HSE06 run on (10-10) trigonal Sc₂InN₃ surface [P-3m1], t_film = 8.4 Å finished: CBM depth below vacuum = 3.22 eV
PBE run on rhombohedral AlGa₃SbAs₃ [R3m] finished: density ρ = 4.771 g/cc, nearest-neighbor distance averaged over all atoms = 2.526 Å, unit-cell edge length a = 8.306 Å, unit-cell edge length c = 10.18 Å, mean interatomic distance between aluminum and its 4 nearest neighbouring atoms = 2.536 Å, mean interatomic distance between gallium and its 4 nearest neighbouring atoms = 2.548 Å
PBEsol run on trigonal Sn₇Si₅ [P3m1] finished: unit-cell edge length a = 4.248 Å, unit-cell edge length c = 21.47 Å
HSE06@PBE run on monoclinic ZnWO₄ (zinc tungstate) [P2/c], neutral F in an interstitial position, 24 atoms/cell (remark: doubtful) finished: theoretical maximum gap around the Fermi energy = 2.842 eV
PBE+D3(BJ) run on monoclinic ordered Hf₀.₅Zr₀.₅S₂ [C2/m] finished: formation energy per atom = -1.68 eV atom⁻¹
PBEsol run on orthorhombic CuSe₂ (copper diselenide) [Pnnm], (010) facet, t_film = 9.3 Å finished: mean density of states in a window of roughly ±0.2 eV centred on E_F = 0.519 states/eV per atom
PBEsol run on Al2S3 [R-3c], neutral F interstitial, 30-atom cell finished: largest displacement of a host atom = 0.603 Å
MACE-MPA-0 (machine-learned potential) run on (11-20) rhombohedral NiZnSe₂ surface [R-3m], t_film = 5.4 Å finished: surface energy σ = 0.56 J m⁻²
PBE run on LiZnP (lithium zinc phosphide), (110) slab, roughly 14 Å in thickness, outermost Li sites occupied by Ag finished: theoretical direct band gap = 0.575 eV
r²SCAN run on tetragonal NbSi₂C₃ [I-4m2] (remark: doubtful) finished: mean density of states in a window of roughly ±0.4 eV centred on E_F = 0.388 states/eV per atom
PBEsol run on hexagonal Cu₃Sn [P6₃/mmc], Bi substituting for Sn, 1 in every 6 substituted finished: substitutional energy = 0.91 eV
PET-OMat-S (machine-learned potential) run on (010) orthorhombic Fe₃CoPdNi surface [Amm2], t_film = 3.6 Å finished: surface energy σ = 2.07 J m⁻²
PBEsol run on (010) orthorhombic HfTiN surface [Cmmm], t_film = 3.7 Å finished: mean density of states in a window of roughly ±0.2 eV centred on E_F = 0.971 states/eV per atom
PBE run on (010) monoclinic BaSnS₂ surface [P2₁/c], t_film = 6.0 Å (remark: doubtful: it includes the strain energy of another functional's geometry) finished: surface energy σ = 0.16 J m⁻²
PBEsol run on PtNi3Si4 [R3], Al substituting for Si (next to 6 Ni, 1 Pt and 6 Si), 12.5% Al finished: mean density of states in a window of roughly ±0.4 eV centred on E_F = 0.358 states/eV per atom
revPBE run on (110) tetragonal MoGeSi surface [I4mm], t_film = 7.0 Å (remark: doubtful: it includes the strain energy of another functional's geometry) finished: surface energy σ = 1.79 J m⁻²